| Formula | System | Theory | Remark | ΔG_PC relative to isolated reactants (T = 25 °C) [kJ mol⁻¹] |
|---|---|---|---|---|
| aqueous-phase Hf–O bond breaking by H₃PO₄ in the Hf(OH)₃-OTi(OH)₃ cluster modelling doped or mixed-composition HfO₂ | with 3 extra explicit water molecules and 1 M etchant, route where the new group first attaches to the metal | PBE0-D3(BJ)/SMD//B3LYP-D4 | this method missed its lab check; includes the metal's uptake of water; the metal may hold too few waters; forms with a further bridge, which can be much lower, were left out | -73.9 |
| cleavage of the Si–Ge bond by aqueous HF₂⁻ in the SiH₂(GeH₃)-GeH₃ cluster model of SiGe | explicit solvation by 4 further H2O, 1 mol dm⁻³ etchant, by an associative mechanism | ωB97M-V/C-PCM//B3LYP-D4 | this method missed its lab check | -43.8 |